DFT results

With r2SCAN on HSE06 geometries, we obtain for a Zr self-interstitial in monoclinic zirconia (charge +3, spin 1/2, about C1 symmetry, nucleus: Zr with 7 O at 2.01 to 2.26 Å, 2.96 Å from the atom with the most spin) (remark: not checked against measurements) a quadrupole coupling eQVzz/h of ⁹¹Zr of -31.9 MHz.

With r2SCAN on HSE06 geometries, we obtain for a vacancy of O next to a vacancy of O in HfZrO4 (Pc) (polar orthorhombic phase, Hf and Zr in alternate (001) planes, charge +1, spin 1/2, on the O site with 1 Hf and 2 Zr at a mean 2.11 Å and the O site with 2 Hf and 2 Zr at a mean 2.19 Å, about C1 symmetry, nucleus: Zr with 5 O at 2.03 to 2.29 Å, 3.93 Å from the atom with the most spin) a quadrupole coupling eQVzz/h of ⁹¹Zr of -33.9 MHz and a net spin on the atom (in its Voronoi cell) of 0.145 electrons.